Computed values

- CoV3B2 in Amm2: DFT-r2SCAN E_f -0.63 eV atom⁻¹